## amorphous gallium zinc oxide with an atomic Ga:Zn ratio of 1:5, Zn atom (with a share of the trapped electrons; neighbours O at 1.99, 2.03 and 2.13 Å; nearest metal Ga at 2.47 Å; 2.48 Å from the defect) at interstitial H (charge -1; as a hydroxyl; nearest metals Zn at 2.4 Å, Ga at 2.4 Å, Zn at 2.5 Å, Zn at 2.7 Å and Zn at 2.7 Å)
r²SCAN results
remark: not checked against measurements; a learned potential made the glass; metals trap two of the electrons, and in HSE06 such forms are almost never as stable as charge +1; includes a lasting rearrangement of the glass; without the cell's charged background, about 0.2 eV higher per unit of positive charge; with the core hole its sign may differ
Zn 1s binding energy shift in the initial-state approximation, relative to the Zn mean in the pristine film: 0.68 eV
change in the atom's initial-state Zn 1s binding energy on introducing the defect: 0.95 eV

## amorphous indium zinc oxide with an atomic In:Zn ratio of 1:3, Zn atom (bonded to 4 O; 3.24 Å from the defect) at an O vacancy with one H 2.4 Å away (charge -1; as H on metal; the missing O was bonded to 1 In and 3 Zn; the metals nearest to the vacant site are In at 1.7 Å, Zn at 1.8 Å, Zn at 2.0 Å, Zn at 2.3 Å and In at 3.3 Å)
r²SCAN results
remark: not checked against measurements; a learned potential made the glass; it may ionize in a larger cell; metals trap two of the electrons, and in HSE06 such forms are almost never as stable as charge +1; without the cell's charged background, about 0.2 eV higher per unit of positive charge; with the core hole its sign may differ
Zn 1s binding energy shift in the initial-state approximation, relative to the Zn mean in the pristine film: -0.26 eV
change in the atom's initial-state Zn 1s binding energy on introducing the defect: -0.03 eV

## amorphous Ga-Zn oxide (Ga:Zn = 2:1), Zn atom (bonded to 4 O; 3.71 Å from the defect) at an O vacancy (charge +2; the missing O was bonded to 2 Ga and 1 Zn; nearest metals Zn at 2.6 Å, Zn at 3.0 Å, Ga at 3.1 Å, Ga at 3.2 Å and Ga at 3.6 Å)
r²SCAN results
remark: not checked against measurements; a learned potential made the glass; without the cell's charged background, about 0.2 eV higher per unit of positive charge; with the core hole its sign may differ
Zn 1s binding energy shift in the initial-state approximation, relative to the Zn mean in the pristine film: -0.47 eV
change in the atom's initial-state Zn 1s binding energy on introducing the defect: -0.03 eV

## amorphous indium zinc oxide with an atomic In:Zn ratio of 5:1, Zn atom (bonded to 4 O; 3.32 Å from the defect) at an O vacancy holding one H (charge +1; as H on metal; the missing O was bonded to 3 In and 1 Zn; nearest metals In at 2.1 Å, In at 2.2 Å, In at 2.6 Å, Zn at 3.3 Å and In at 3.4 Å)
r²SCAN results
remark: not checked against measurements; a learned potential made the glass; without the cell's charged background, about 0.2 eV higher per unit of positive charge; with the core hole its sign may differ
Zn 1s binding energy shift in the initial-state approximation, relative to the Zn mean in the pristine film: 0.26 eV
change in the atom's initial-state Zn 1s binding energy on introducing the defect: 0.21 eV

## amorphous indium zinc oxide with an atomic In:Zn ratio of 1:1, Zn atom (neighbours O at 1.95, 1.96, 2.05 and 2.18 Å; H at 1.83 Å; nearest metal Zn at 2.76 Å; 1.83 Å from the defect) at an O vacancy with one H 4.6 Å away (charge -1; as H on metal; the missing O was bonded to 3 In and 1 Zn; the metals nearest to the vacant site are In at 1.7 Å, In at 2.3 Å, In at 2.5 Å, In at 2.5 Å and Zn at 3.5 Å)
r²SCAN results
remark: not checked against measurements; a learned potential made the glass; it may ionize in a larger cell; metals trap two of the electrons, and in HSE06 such forms are almost never as stable as charge +1; without the cell's charged background, about 0.2 eV higher per unit of positive charge; with the core hole its sign may differ
Zn 1s binding energy shift in the initial-state approximation, relative to the Zn mean in the pristine film: 0.15 eV
change in the atom's initial-state Zn 1s binding energy on introducing the defect: 0.21 eV

## amorphous gallium zinc oxide with an atomic Ga:Zn ratio of 1:2, Zn atom (bonded to 4 O; 3.08 Å from the defect) at interstitial H (charge -1; as H on metal; nearest metals Zn at 1.7 Å, Ga at 1.7 Å, Ga at 2.7 Å, Zn at 2.8 Å and Zn at 3.1 Å)
r²SCAN results
remark: not checked against measurements; a learned potential made the glass; usually not the lowest form at this charge; without the cell's charged background, about 0.2 eV higher per unit of positive charge; with the core hole its sign may differ
Zn 1s binding energy shift in the initial-state approximation, relative to the Zn mean in the pristine film: 0.00 eV
change in the atom's initial-state Zn 1s binding energy on introducing the defect: 0.11 eV

## amorphous In-Ga-Zn oxide (In:Ga:Zn = 4:1:1), Zn atom (bonded to 4 O; 2.87 Å from the defect) at an O vacancy (charge +2; the missing O was bonded to 2 In and 1 Zn; nearest metals In at 2.3 Å, Zn at 2.4 Å, In at 2.6 Å, Zn at 2.9 Å and In at 3.1 Å)
r²SCAN results
remark: not checked against measurements; a learned potential made the glass; without the cell's charged background, about 0.2 eV higher per unit of positive charge; with the core hole its sign may differ
Zn 1s binding energy shift in the initial-state approximation, relative to the Zn mean in the pristine film: -0.04 eV
change in the atom's initial-state Zn 1s binding energy on introducing the defect: 0.07 eV

## amorphous indium zinc oxide with an atomic In:Zn ratio of 1:2, Zn atom (bonded to 4 O; 3.41 Å from the defect) at an O vacancy (charge 0; the missing O was bonded to 1 In and 3 Zn; nearest metals Zn at 1.5 Å, Zn at 1.7 Å, Zn at 1.8 Å, In at 2.8 Å and In at 2.9 Å)
r²SCAN results
remark: not checked against measurements; a learned potential made the glass; with the core hole its sign may differ
Zn 1s binding energy shift in the initial-state approximation, relative to the Zn mean in the pristine film: -0.14 eV
change in the atom's initial-state Zn 1s binding energy on introducing the defect: 0.01 eV

## amorphous gallium zinc oxide with an atomic Ga:Zn ratio of 1:1, Zn atom (bonded to 4 O; to 5 O without the defect; 2.85 Å from the defect) at an O vacancy (charge +2; the missing O was bonded to 1 Ga and 3 Zn; nearest metals Ga at 2.2 Å, Zn at 2.7 Å, Zn at 2.8 Å, Zn at 2.8 Å and Zn at 3.1 Å)
r²SCAN results
remark: not checked against measurements; a learned potential made the glass; includes a lasting rearrangement of the glass; without the cell's charged background, about 0.2 eV higher per unit of positive charge; with the core hole its sign may differ
Zn 1s binding energy shift in the initial-state approximation, relative to the Zn mean in the pristine film: 0.29 eV
change in the atom's initial-state Zn 1s binding energy on introducing the defect: 0.12 eV

## amorphous phase of In-Ga-Zn-O with 2:3:1 cation stoichiometry, Zn atom (bonded to 5 O; 3.98 Å from the defect) at an O vacancy (charge 0; the missing O was bonded to 2 In, 1 Ga and 1 Zn; nearest metals Zn at 1.6 Å, Ga at 1.7 Å, In at 2.4 Å, In at 2.6 Å and In at 3.5 Å)
r²SCAN results
remark: not checked against measurements; a learned potential made the glass; with the core hole its sign may differ
Zn 1s binding energy shift in the initial-state approximation, relative to the Zn mean in the pristine film: 0.28 eV
change in the atom's initial-state Zn 1s binding energy on introducing the defect: 0.20 eV

## amorphous phase of In-Ga-Zn-O with 1:3:6 cation stoichiometry, Zn atom (bonded to 4 O; 2.90 Å from the defect) at interstitial H (charge -1; as H on metal; nearest metals Zn at 1.7 Å, Ga at 1.7 Å, Zn at 2.5 Å, Zn at 2.9 Å and Zn at 3.1 Å)
r²SCAN results
remark: not checked against measurements; a learned potential made the glass; usually not the lowest form at this charge; without the cell's charged background, about 0.2 eV higher per unit of positive charge; with the core hole its sign may differ
Zn 1s binding energy shift in the initial-state approximation, relative to the Zn mean in the pristine film: -0.22 eV
change in the atom's initial-state Zn 1s binding energy on introducing the defect: -0.07 eV

## a-InGaZnO4 cooled at a rate of 3 × 10¹² K/s, Zn atom (bonded to 4 O and 1 H; to 4 O without the defect; 1.91 Å from the defect) at an O vacancy holding one H (charge -1; as H on metal; the missing O was bonded to 1 In, 1 Ga and 2 Zn; nearest metals Zn at 1.3 Å, Ga at 1.9 Å, Zn at 1.9 Å, In at 2.6 Å and Ga at 3.2 Å)
r²SCAN results
remark: not checked against measurements; a learned potential made the glass; it may ionize in a larger cell; metals trap two of the electrons, and in HSE06 such forms are almost never as stable as charge +1; without the cell's charged background, about 0.2 eV higher per unit of positive charge; with the core hole its sign may differ
Zn 1s binding energy shift in the initial-state approximation, relative to the Zn mean in the pristine film: 0.15 eV
change in the atom's initial-state Zn 1s binding energy on introducing the defect: 0.17 eV

## amorphous phase of In-Ga-Zn-O with 2:1:2 cation stoichiometry, Zn atom (bonded to 4 O; 3.73 Å from the defect) at an O vacancy holding two H (charge +2; as one H on metal and a hydroxyl; the missing O was bonded to 3 In and 1 Zn; nearest metals Zn at 1.9 Å, In at 2.1 Å, In at 2.2 Å, Ga at 3.7 Å and In at 3.8 Å)
r²SCAN results
remark: not checked against measurements; a learned potential made the glass; without the cell's charged background, about 0.2 eV higher per unit of positive charge; with the core hole its sign may differ
Zn 1s binding energy shift in the initial-state approximation, relative to the Zn mean in the pristine film: -0.07 eV
change in the atom's initial-state Zn 1s binding energy on introducing the defect: 0.00 eV

## amorphous In-Ga-Zn oxide (In:Ga:Zn = 3:2:1), Zn atom (bonded to 4 O; to 5 O without the defect; 3.63 Å from the defect) at interstitial H (charge +1; as a hydroxyl; nearest metals Zn at 2.4 Å, In at 2.6 Å, Zn at 2.8 Å, Ga at 3.2 Å and Ga at 3.4 Å)
r²SCAN results
remark: not checked against measurements; a learned potential made the glass; without the cell's charged background, about 0.2 eV higher per unit of positive charge; with the core hole its sign may differ
Zn 1s binding energy shift in the initial-state approximation, relative to the Zn mean in the pristine film: -0.35 eV
change in the atom's initial-state Zn 1s binding energy on introducing the defect: -0.21 eV

## amorphous phase of In-Ga-Zn-O with 3:1:2 cation stoichiometry, Zn atom (neighbours O at 1.91, 1.92, 2.00 and 2.03 Å; nearest metal Ga at 2.77 Å; 3.78 Å from the defect) at interstitial H (charge +1; as a hydroxyl; nearest metals Ga at 2.3 Å, In at 2.7 Å, In at 2.7 Å, In at 2.9 Å and In at 2.9 Å)
r²SCAN results
remark: not checked against measurements; a learned potential made the glass; includes a lasting rearrangement of the glass; without the cell's charged background, about 0.2 eV higher per unit of positive charge; with the core hole its sign may differ
Zn 1s binding energy shift in the initial-state approximation, relative to the Zn mean in the pristine film: -0.02 eV
change in the atom's initial-state Zn 1s binding energy on introducing the defect: 0.36 eV

## amorphous phase of In-Ga-Zn-O with 2:1:3 cation stoichiometry, Zn atom (bonded to 4 O; 3.54 Å from the defect) at an O vacancy (charge +2; the missing O was bonded to 2 Ga and 2 Zn; nearest metals Ga at 2.1 Å, Zn at 2.2 Å, Zn at 2.4 Å, Ga at 2.4 Å and Zn at 3.2 Å)
r²SCAN results
remark: not checked against measurements; a learned potential made the glass; without the cell's charged background, about 0.2 eV higher per unit of positive charge; with the core hole its sign may differ
Zn 1s binding energy shift in the initial-state approximation, relative to the Zn mean in the pristine film: -0.37 eV
change in the atom's initial-state Zn 1s binding energy on introducing the defect: 0.00 eV